Simulation summary

| compound | symmetry | system | theory | remark | three-axis average of the transverse orbital MR at a field-mean free path product of 100 T nm [%] | three-axis average of the transverse orbital MR at a field-mean free path product of 1000 T nm [%] | longitudinal orbital MR ratio [ρ(B) − ρ(0)]/ρ(0) at Bℓ = 100 T nm, three-axis mean [%] | longitudinal orbital MR ratio [ρ(B) − ρ(0)]/ρ(0) at Bℓ = 1000 T nm, three-axis mean [%] |
|---|---|---|---|---|---|---|---|---|
| SrIrIn4 intermetallic | Pmma, no. 51 | r2SCAN-optimized geometry with lattice parameters b < c < a | LAK + Boltzmann transport with a constant mean free path | not checked against measurements | 1.5 | 49 | 0.47 | 8.8 |
| YCd3 | Cmcm | r2SCAN structure, axes c < a < b | r2SCAN + Boltzmann transport with a constant mean free path | not checked against measurements | 2.1 | 56 | 0.93 | 17 |
| A15 Ta3Sb | - | r2SCAN-relaxed structure | r2SCAN + Boltzmann transport with a constant mean free path | not checked against measurements | 4.6 | 100 | 1.4 | 15 |
| ordered Mg0.5Cd0.5Ag | Fm-3m, no. 225 | r2SCAN-relaxed structure | HSE06 + Boltzmann transport with a constant mean free path | not checked against measurements | 0.85 | 23 | 0.31 | 11 |
| TaRuP | Pnma | r2SCAN structure, axes b < a < c | HSE06 + Boltzmann transport with a constant mean free path | not checked against measurements | 1.5 | 64 | 0.47 | 9.7 |
| Lu4NiGa12 intermetallic | Im-3m, no. 229 | r2SCAN-relaxed structure | PBEsol + Boltzmann transport with a constant mean free path | not checked against measurements | 12 | 270 | 7.3 | 54 |
| Ti2Ni2In intermetallic | P42/mnm, no. 136 | r2SCAN-relaxed structure | r2SCAN + spin-orbit coupling + Boltzmann transport with a constant mean free path | not checked against measurements | 2.7 | 44 | 1.2 | 18 |
| Bi2Ta3S6 (bismuth tantalum sulfide) | P63/mcm, no. 193 | r2SCAN-relaxed structure | LAK + Boltzmann transport with a constant mean free path | not checked against measurements | 1.4 | 25 | 0.16 | 2.6 |
| ThCr2Si2-type BaRh2As2 | - | r2SCAN-relaxed structure | r2SCAN + Boltzmann transport with a constant mean free path | not checked against measurements | 0.90 | 31 | 0.36 | 12 |
| Bi2Ge3Te6 | R3m, no. 160 | r2SCAN-relaxed structure | r2SCAN + spin-orbit coupling + Boltzmann transport with a constant mean free path | not checked against measurements; without dispersion, so weakly bound layers or chains may lie too far apart; its Fermi surface is small, so slight doping could change this greatly; it has a gap, or nearly one, in some functional, so may be no metal | 9.2 | 220 | 3.3 | 37 |
| ZrTe3 | P21/m | r2SCAN structure, axes b < a < c | r2SCAN + spin-orbit coupling + Boltzmann transport with a constant mean free path | not checked against measurements; without dispersion, so weakly bound layers or chains may lie too far apart | 1.5 | 49 | 0.82 | 14 |
| LuAu3Al7 | R-3c | r2SCAN structure | r2SCAN + Boltzmann transport with a constant mean free path | not checked against measurements | 2.4 | 53 | 1.5 | 31 |
| Pt2Al intermetallic | Pnma, no. 62 | structure optimized with r2SCAN, axes chosen so that c > a > b | LAK + Boltzmann transport with a constant mean free path | not checked against measurements | 1.4 | 45 | 0.86 | 22 |
| LuPtSi (lutetium platinum silicide) | Pnma, no. 62 | structure optimized with r2SCAN, axes chosen so that c > a > b | LAK + Boltzmann transport with a constant mean free path | not checked against measurements | 2.3 | 47 | 1.4 | 25 |
| TaRuSi (tantalum ruthenium silicide) | Ima2, no. 46 | r²SCAN meta-GGA geometry, axes labelled b, a, c from longest to shortest | LAK + Boltzmann transport with a constant mean free path | not checked against measurements | 2.6 | 91 | 0.82 | 19 |
| hexagonal Cu3P | - | r2SCAN-relaxed structure | LAK + Boltzmann transport with a constant mean free path | not checked against measurements | 7.3 | 140 | 4.1 | 37 |